DFT results

| compound | space group | method | modulus of rigidity (G) [GPa] | Young's modulus (Y) [GPa] | experiment |
|---|---|---|---|---|---|
| Cm6NiSb2 | P-62m, no. 189 | r2SCAN meta-GGA | 32 | 81 | - |
| Bi3 Li8 Sb1 Tl4 | P-3m1, no. 164 | r2SCAN+rVV10 | 22 | 54 | - |
| wurtzite InSb | P63mc | r2SCAN+rVV10 | 22 | 57 | InSb (F-43m): shear modulus 23 GPa (isotropic average); InSb (zincblende, F-43m): Young's modulus 61.9 GPa (isotropic polycrystal average) |
| B20 Ga3 Ti13 | P-6m2, no. 187 | r2SCAN meta-GGA | 193.1 | 444 | - |
| Co2TaO6 | P-31m | r2SCAN meta-GGA | 141 | 363 | - |
| As3 Ga4 Li1 Pb1 | P-43m, no. 215 | r2SCAN meta-GGA | 33 | 82 | - |
| Ag1 As3 Th4 | Pm-3m, no. 221 | r2SCAN+rVV10 | 47 | 122 | - |
| orthorhombic cobalt ditelluride | - | r2SCAN meta-GGA | 45 | 113 | - |
| CoZn | P-6m2 | r2SCAN meta-GGA | 61 | 161 | - |
| Ga1 Ir1 Mn4 Rh2 | I-4m2, no. 119 | r2SCAN meta-GGA | 73 | 189 | - |
| Al4 Mo3 Ti9 | Pmm2, no. 25 | r2SCAN meta-GGA | 56 | 148 | - |
| Ga2 Sb2 Se3 | R3m, no. 160 | r2SCAN+D4 | 19 | 48 | - |